At the DFT (LDA) level, PdMnYGe2 in I-4m2, No. 119 shows a total magnetic moment per atom of 0.6 μB/atom.
At the SCAN level, MoAs2 in Cmc21 (at 6 GPa) shows a density of states within about 0.2 eV of the Fermi energy of 0.153 states/eV per atom.
At the DFT-r2SCAN level, Zn2Pb3STe4 in R3m, No. 160 (pressurized to 6 GPa) shows a cell length a of 4.147 Å, a c-axis lattice parameter of 51.97 Å, a mass per unit volume of 8.332 g/cc, an average nearest-neighbour interatomic distance of 2.881 Å, a distance from zinc to the closest atom in its first coordination shell of 2.723 Å and a longest center-to-vertex distance in the Zn coordination polyhedron of 2.846 Å.
According to HSEsol, VHfSe3Te in Pm, No. 6 (moments aligned ferromagnetically) has a highest spin moment of any atom of 1.754 μB.
At the AM05 level, MoPt3 in Pm-3m (+1.5% biaxial strain in the (001) plane) (remark: doubtful) shows a ⟨vF⟩ of 2.891 10⁵ m/s.
At the DFT-PBEsol level, In5AlN3As3 in P3m1 shows a V/N of 20 Å^3/atom.
At the DFT-HSE06 level, Ag2MgGeTe4 in C2, No. 5 shows a mass per unit volume of 5.333 g/cc and an average nearest-neighbour interatomic distance of 2.680 Å.
At the B1WC level, CuAgPb2S2F2 in P-4m2, No. 115 shows a calculated minimum direct energy gap of 2.595 eV and a 50th-percentile optical transition energy of 5.793 eV.
At the DFT-HSE06 level, AlScCs2F4Cl4 in I4/mmm, No. 139 shows a mass per unit volume of 3.404 g/cc, an average nearest-neighbour interatomic distance of 2.304 Å, a cell length a of 5.534 Å, a c-axis lattice parameter of 17.70 Å and an average Cs-site bond length (8 nearest neighbors) of 3.430 Å.
At the DFT-HSE06 level, SnTe2 in Pa-3, No. 205 (under biaxial strain of +1.5% in the (111) plane) shows an E(ε) − E(0) of 0.920 meV per atom and a mean in-plane normal stress in the tension-positive convention of 0.296 GPa.
At the DFT-PBEsol level, MoIn2O6 in I-42m, No. 121 shows a V/N of 13 Å^3/atom.
According to DFT-r2SCAN, Ca2YO3 in P-3m1 has a V/N of 14 Å^3/atom.
According to TPSS, AlB4N5 in I-4, No. 82 (under uniaxial strain of -1.5% in the [001] direction) has a harmonic average of the effective mass of holes over crystal directions of 0.625 m₀, an E(ε) − E(0) of 2.496 meV per atom and a uniaxial normal stress (compression negative) of -7.536 GPa.
According to DFT-PBEsol, AlPt2Mn in Cmmm, No. 65 (under biaxial strain of +1% in the (010) plane) (remark: not the ground state) has a mean in-plane normal stress in the tension-positive convention of 2.236 GPa.
At the r²SCAN+rVV10 level, BaZrN2 in P4/nmm (-1.5% uniaxial strain along [001]) (remark: doubtful) shows an electron band mass of 0.31 m₀.
At the DFT-PBEsol level, Ga2InScO6 in Imm2, No. 44 shows a VRH shear modulus G of 77.96 GPa, a Hill-averaged Young's modulus of 205.7 GPa, a ν_VRH of 0.319, a longitudinal acoustic velocity (polycrystalline average) of 7.103 km s⁻¹ and a polycrystalline shear wave velocity of 3.660 km s⁻¹.